First-principles data

| compound | symmetry | case | method | remark | result |
|---|---|---|---|---|---|
| amorphous La2O3 | - | reaction La-O + H2 → La-H + H-O of one molecule with one La-O bond, at one 2.86 Å bond picked as typical, with the attacked La bonded to 8 O, and the leaving O to 4 La at angles of 92°, 93° and 159° to the bond | PBE0-D3(BJ) on r²SCAN+rVV10 geometries | a learned potential made the glass | calculated HOMO–LUMO gap at Γ of the initial molecule-free cell 5.41 eV |
| reaction Ru(CH2CHCHCH2)(PhEt)* → Ru(PhEt)* + CH2CHCHCH2* on Ru(0001) precovered with 5.0 O per nm² | - | 1.59 nm² cell, PhEt: ethylbenzene | harmonic transition-state theory on rev-vdW-DF2 | this method missed its lab check on clean surfaces' barriers; a pose with a barely broken bond is lower; an adsorbed state may be short-lived; the barrier may be far too high, as the path may not begin at the reactant's lowest pose; DFT didn't follow the whole path; may be too fast, as any rise to the separated fragments isn't counted | log10 k_fwd (s⁻¹) at 200 °C 1.9; log10 k_fwd (s⁻¹) at 300 °C 4.1; log10 k_fwd (s⁻¹) at 400 °C 5.6 |
| gaseous Fe(dmbd)(CO)3 | - | name: tricarbonyl(2,3-dimethylbutadiene)iron | ωB97X-D3(BJ) | - | zero-point vibrational energy 4.688 eV |
| bixbyite indium oxide | Ia-3 | Ga–Mo defect pair (Ga_{In}–Mo_{In}), defect charge +3, In site with CN = 6, host d(In–O) = 2.13–2.23 Å | r2SCAN | - | Bader charge on a single O atom at 1.1 Å from the defect centre -1.07 e; Bader charge of one O atom 2.5 Å from the defect center (lower value of the 2 types at that distance) -1.27 e; q_Bader(O) for one atom 2.5 Å from the defect center (higher of 2 distinct values at this distance) -1.15 e; Bader charge of one O atom 2.6 Å from the defect center (lower value of the 2 types at that distance) -1.28 e; q_Bader(O) for one atom 2.6 Å from the defect center (higher of 2 distinct values at this distance) -1.13 e; Bader charge on a single O atom at 2.7 Å from the defect centre -1.28 e |
| zinc telluride | F-43m | F interstitial defect (F_{i}), in the lowest-energy configuration along its migration path | HSE06 | not checked against measurements | minimum principal component of the elastic dipole tensor, charge state -1, Fermi level at the valence band maximum (positive for expansion) 0.6 eV; intermediate principal value of the elastic dipole tensor (positive = expansive) for charge state -1, Fermi level at the VBM 0.6 eV; largest principal elastic dipole component, q = -1, Fermi level referenced to and set at the VBM (positive sign for lattice dilation) 1.8 eV |
| Te-doped GaP (F-43m, 7.7×10²⁰ cm⁻³, 3.12% of P sites substituted) | - | neutral dopants arranged periodically, fixed undoped r2SCAN cell, without spin-orbit interaction | HSE06 on r²SCAN geometries | this method missed its lab check; the sampled k-points may miss some valleys | optical effective mass of the undoped host with the same number of electrons added in a jellium background 0.418 m_0; unscreened ωp of the jellium-compensated pristine host at equal electron concentration 1.60 eV |
| amorphous In-Ga oxide (In:Ga = 1:5) | - | O atom (bonded to 3 Ga; 2.75 Å from the defect) at an O vacancy (charge +2; the missing O was bonded to 3 Ga; nearest metals Ga at 2.1 Å, Ga at 2.5 Å, Ga at 2.8 Å, Ga at 3.1 Å and Ga at 3.2 Å) | r2SCAN | not checked against measurements; a learned potential made the glass; without the cell's charged background, about 0.2 eV higher per unit of positive charge; with the core hole its sign may differ | ΔEB(O 1s, initial state) with respect to the pristine-film O average 0.12 eV; initial-state O 1s core-level shift (CLS) from the same atom's binding energy in the pristine structure 0.17 eV |
| amorphous In-Zn oxide (In:Zn = 2:1) | - | O atom (bonded to 2 In and 1 Zn; to 3 In and 1 Zn without the defect; 2.86 Å from the defect) at interstitial H (charge -1; as H on metal; nearest metals In at 1.8 Å, In at 1.9 Å, Zn at 2.9 Å, In at 3.0 Å and In at 3.2 Å) | LAK on r²SCAN geometries | such values missed their lab check; a learned potential made the glass; usually not the lowest form at this charge | ¹⁷O C_Q 3.44 MHz |
| ditantalum nitride | P-31m | Cr diffusion by exchange with a vacancy, substitutional on the Ta site, paired with V_Ta | r2SCAN | this method missed its lab check | activation energy of diffusion at a fixed vacancy concentration 2.97 eV |
| B4 Zn0.67Mg0.33O with 8.33% Se occupancy of the anion site | - | zero stress, single Zn32Mg16O44Se4 SQS, lowest-energy unconstrained switching path found, 48 f.u. reversed | r²SCAN+rVV10 | not checked against measurements | polarisation switching barrier 54.3 meV per formula unit |
| alpha-AlF3 | R-3c | Br on F's site | r2SCAN | - | shortest Br–Al bond length, q = 0 2.28 Å; Br off-site displacement, q = 0 0.72 Å |
| Ir(111) with fcc-site O at one-quarter-monolayer coverage in a (2×2) arrangement | - | band of the skeletal bend at CH bonded to two C and Ir (the 2nd highest in wavenumber of 4 such; one mode per cell) at the reacting site after the step RuCp2 → Ru(C5H5)* + C5H5*, slab model with a cell area of 1.0 nm² | r²SCAN+rVV10 | such values missed their lab check in r2SCAN+rVV10; the product may have lower forms | harmonic frequency 645 cm^-1; harmonic wavenumber ν̃ of the deuterated analogue (D instead of H) 555 cm^-1 |
| bare GaN(10-10) surface | - | surface Ga atom (bonded to 3 N, and to F of the adsorbate; 0.2 Å below the adsorbate-free surface's top heavy atom) beside reacted hexafluoroacetylacetone (enol) (split into C5HF6O2 (on Ga and N) and H (on N)), surface coverage 1.01 nm⁻² | HSE06 ΔSCF on r²SCAN+rVV10 geometries | its lab check passed, but had no case like this; other products may be lower | Ga 2p3/2 core-level shift with respect to the substrate line 1.47 eV |
| unpassivated β-Ga2O3 (010) surface | - | etch step *Ga + *OH + HF(g) → *Ga-F + H2O(g) (HF turning OH into H2O; once the site has reacted with 1 HF), lateral cell size: 1.37 nm² | transition-state theory on RPBE//r²SCAN+rVV10 | not checked against measurements; the products lie above the transition state; the surface is metastable, as it has a lower form | common logarithm of the rate in s⁻¹ per empty site for crossing the barrier from the gas at 1 Torr and 250 °C 1.2; common logarithm of the rate in s⁻¹ per empty site for crossing the barrier from the gas at 1 Torr and 600 °C 1.7 |
| C vacancy (V_C) near the SiO2/4H-SiC(11-20) interface | - | distance to interface 1: 0.7 Å, within 4H-SiC, site coordination: 4 Si | HSE06 | one site in one model; the defect moves or rebonds away from this site; includes a wider rearrangement of the stack; this method missed its lab check | trap energy ET − EV for the 0/-1 transition, with respect to the a-SiO2 valence band 5.28 eV; conduction band minimum of amorphous SiO2 minus the (0/-1) charge transition level 2.19 eV |
| amorphous HfSiO4 network | - | reaction Hf-O + H2S → Hf-SH + H-O of one molecule with one Hf-O bond, for one 2.09 Å Hf–O bond chosen for its low-energy transition state, attacked Hf coordinated by 6 O, leaving O by 3 Hf, Hf–O–Hf angles 97° and 151° to that bond | PBE0-D3(BJ) on r²SCAN+rVV10 geometries | not checked against measurements; a learned potential made the glass; the search is unsure in glasses with a metal | energy of the molecular precursor state relative to the gas-phase molecule plus the empty glass -1.10 eV |
| Ga3AlP4 | P-43m | Bi on Al's site, an ordered alloy | HSE06 | - | shortest Bi–P bond length, q = +2 2.57 Å; Bi off-site displacement, q = +2 0.00 Å; shortest Bi–P bond length, q = +1 2.62 Å; Bi off-site displacement, q = +1 0.00 Å; shortest Bi–P bond length, q = 0 2.68 Å; Bi off-site displacement, q = 0 0.01 Å |
| amorphous In-Zn oxide (In:Zn = 1:5) | - | Zn atom (bonded to 4 O at 1.94 to 1.98 Å), defect-free, quenched sample 6 | HSE06 on r²SCAN geometries | such values missed their lab check; a learned potential made the glass | QCC C_Q for Zn-67 9.3 MHz |
| indium | I4/mmm | body-centred tetragonal structure, in shear on (011) along [11-1], other stresses relaxed | PBEsol | in r2SCAN the structure is unstable, or nearly so, even before it's strained; so low a stress is rough, and there may be a later peak; the structure may change to another form before the highest stress | shear stress (true) at 28% applied shear strain 0.63 GPa; shear stress (true) at 29.8% applied shear strain 0.61 GPa; shear stress (true) at 31.5% applied shear strain 0.11 GPa |
| aqueous cleavage of the Si-Si bond of SiH(NH2)2-SiH3 (a cluster model of silicon-rich nitride) by F⁻ | - | explicit solvation by 3 further H2O, 1 mol dm⁻³ etchant, by an associative mechanism | r²SCAN-D4/SMD//B3LYP-D4 | this method missed its lab check | G_rel of the product complex (25 °C, reference: infinitely separated reactants) -81.8 kJ/mol |
| surface reaction H2O(ads) + F(ads) → HF(ads) + OH(ads) on Pt(111) | - | - | RPBE//rev-vdW-DF2 | not checked against measurements | ΔE_rxn (species adsorbed separately) 0.08 eV |
| bare TiN(100) surface | - | surface Ti atom (bonded to 5 N, and to O of the adsorbate; level with the adsorbate-free surface's top heavy atom; one of 3 alike) beside the adsorbed product of the step Ti(OiPr)4 → Ti(OiPr)3* + OiPr*, surface coverage 0.86 nm⁻² | r²SCAN on r²SCAN+rVV10 geometries | not fully relaxed in its magnetic state; the product may have lower forms | Ti Bader charge (ground state) 1.87 e; Bader charge of Ti with the core hole (hole charge included) 1.49 e; difference between the highest and lowest initial-state Ti 2p3/2 shifts of like atoms 0.40 eV |
| hydroxylated m-HfO2(-111) surface (OH coverage: 2.3 nm⁻² terminal, 2.3 nm⁻² bridging) | - | band of the antisymmetric Mo-O stretch of O bonded to Hf and Mo (the higher in wavenumber of 2 such; 2 modes per cell) at the reacting site after the step O-H* + O-MoO2Cl* → (O)2MoO2* + HCl (earlier: MoO2Cl2 binds at O-H and loses Cl as HCl), slab model with a cell area of 1.3 nm² | rev-vdW-DF2 | not checked against measurements; other bonds also changed, which the equation doesn't show; the product may have lower forms | integrated IR absorption intensity per cell, polarised along the surface normal 4.4 km/mol |
| bond scission of adsorbed CH3CNCH(CH2)CH2 that gives CH2CH(CH2)N* and CH3C* on the Al-terminated (100) surface of NiAl | - | - | optB88-vdW//rev-vdW-DF2 | not checked against measurements | ΔE_rxn (species adsorbed separately) -0.80 eV |
| cubic yttrium oxide | - | Al–F defect pair (Al_{Y}–F_{O}), defect charge +1, Y site with CN = 6, host d(Y–O) = 2.25–2.33 Å | r2SCAN | such values missed their lab check | initial-state ΔBE(O 1s) vs. defect-free crystal (single atom at r = 1.9 Å from defect center) 0.41 eV; initial-state ΔEB(O 1s), defective minus perfect crystal, for a single atom 2.0 Å from the defect centre (lower signed value of 2 site types there) 0.41 eV; initial-state O 1s core-level binding energy shift relative to the pristine crystal for an atom 2.0 Å from the defect center (higher value of 2 inequivalent site types at that distance) 0.47 eV; initial-state ΔBE(O 1s) vs. defect-free crystal (single atom at r = 3.3 Å from defect center) 0.43 eV; initial-state ΔEB(O 1s), defective minus perfect crystal, for a single atom 3.4 Å from the defect centre (lower signed value of 2 site types there) -0.25 eV; initial-state O 1s core-level binding energy shift relative to the pristine crystal for an atom 3.4 Å from the defect center (higher value of 2 inequivalent site types at that distance) 0.30 eV |
| alpha-alumina | - | La–Mg defect pair (La_{Al}–Mg_{Al}), charge -1, atom: O with 2 Al at 1.78 to 1.89 Å, 1 Mg at 2.00 Å and 1 La at 2.12 Å, 2.0 Å from the defect | PBEsol ΔSCF on r²SCAN geometries | such values missed their lab check | EB(O 1s) − EB(O 1s, perfect crystal) -1.36 eV |
| Mo(211) surface carrying 16.5 adsorbed nitrogen atoms per nm², with no termination before adsorption | - | reaction 1/2 N2(g) → N(surface), in-plane supercell area: 0.97 nm2 | r²SCAN+rVV10 | this method missed its lab check; a rebuilt layer, which a real surface needn't reach; its electronic state is in doubt; r2SCAN+rVV10's magnetism here may be an artefact | mean energy change of the reaction on going from zero to this coverage -1.35 eV; average reaction energy from 12.4 per nm² to this coverage -0.62 eV |
| amorphous In-Zn oxide (In:Zn = 5:1) | - | In atom (bonded to 6 O at 2.09 to 2.33 Å), defect-free, quenched sample 3 | HSE06 on r²SCAN geometries | such values missed their lab check, which had only other elements; a learned potential made the glass | ¹¹⁵In nuclear quadrupole coupling constant (C_Q) -253 MHz |
| trinickel silicide | Pm-3m | Zn atom occupying a Ni lattice site (Zn_{Ni}) | r2SCAN | not checked against measurements | dissolution energy of Zn with elemental bulk Zn and Ni as reference states 0.34 eV |
| a-InGaZnO (In:Ga:Zn = 3:2:1) | - | O atom (bonded to 3 In and 1 Zn; 3.34 Å from the defect) at an O vacancy holding one H (charge -1; as H on metal; the missing O was bonded to 1 In, 1 Ga and 2 Zn; nearest metals Ga at 1.8 Å, Zn at 2.1 Å, In at 2.4 Å, Zn at 2.7 Å and Ga at 3.2 Å) | LAK on r²SCAN geometries | such values missed their lab check; a learned potential made the glass; it may ionize in a larger cell; metals trap two of the electrons, and in HSE06 such forms are almost never as stable as charge +1 | ¹⁷O C_Q -1.54 MHz |
| excess Sn atom in non-crystalline La2O3 | - | charge +4 e, most stable site in each amorphous cell, cell-averaged | r2SCAN | a learned potential made the glass | electrons lost by Sn according to Bader charge analysis 2.38 e; total spin moment of the cell 0.0 Bohr magnetons |
| amorphous In-Ga oxide (In:Ga = 2:1) | - | In atom (with a share of the trapped electrons; neighbours O at 2.18, 2.18, 2.18 and 2.21 Å; nearest metal In at 2.82 Å; 1.88 Å from the defect) at an O vacancy with one H 2.6 Å away (charge -1; as H on metal; the missing O was bonded to 2 In and 1 Ga; the metals nearest to the vacant site are In at 1.4 Å, In at 1.9 Å, Ga at 2.2 Å, In at 3.4 Å and In at 3.4 Å) | LAK on r²SCAN geometries | such values missed their lab check, which had only other elements; a learned potential made the glass; metals trap two of the electrons, and in HSE06 such forms are almost never as stable as charge +1 | ¹¹⁵In nuclear quadrupole coupling constant (C_Q) 285 MHz; EFG asymmetry parameter η 0.76 |